First-principles data

Formula & Case & Theory & Remark & Initial-state ΔBE(O 1s) vs. the O mean in the defect-free film [eV] & Initial-state chemical shift of the O 1s XPS binding energy from the same atom's defect-free value [eV] \\
\hline
low-density amorphous InGaZnO$_4$ (5.53 g/cm³) & O atom (bonded to 1 In and 2 Ga; 3.31 Å from the defect) at an O vacancy holding two H (charge +2; as one H on metal and a hydroxyl; the missing O was bonded to 3 In and 1 Ga; nearest metals Ga at 1.9 Å, In at 2.3 Å, In at 2.4 Å, In at 2.6 Å and In at 3.5 Å) & r2SCAN meta-GGA & not checked against measurements; a learned potential made the glass; includes a lasting rearrangement of the glass; without the cell's charged background, about 0.2 eV higher per unit of positive charge; with the core hole its sign may differ & -0.03 & -0.04 \\